Simulation summary

Q: What does ωB97M-V/SMD//B3LYP-D4 give for the second intermediate of aqueous Ge-Si bond oxidation by H2O2 in the SiGe cluster model Ge(OH)F2-SiH3 (3 further explicit waters, etchant at 1 mol/L, multistep oxidation; at this point: with the bond broken and nothing in its place)?
A: The charge of the central Ge in Knizia's intrinsic atomic orbital scheme is 1.01 e and the IAO charge on the leaving Si is 1.02 e.

Q: What does ωB97M-V/SMD//B3LYP-D4 give for the second transition state in the aqueous cleavage of the Ge-Ge bond of Ge(SiH3)2(OH)-GeH3 (a cluster model of SiGe) by HF2⁻ (3 further explicit waters, etchant at 1 mol/L, direct path with no adduct; at this point: H transfer)?
A: The charge of the central Ge in Knizia's intrinsic atomic orbital scheme is 0.89 e and the IAO charge on the leaving Ge is -0.16 e.

Q: What does ωB97M-V/SMD//B3LYP-D4 give for the second intermediate in the aqueous oxidation of the Ge-Si bond of Ge(OH)3-SiH3 (a cluster model of SiGe) by H2O2 with NH3 (3 further explicit waters, etchant at 1 mol/L, its parts already together, multistep oxidation; at this point: with the bond broken and nothing in its place)?
A: The charge of the central Ge in Knizia's intrinsic atomic orbital scheme is 0.79 e and the IAO charge on the leaving Si is 1.02 e.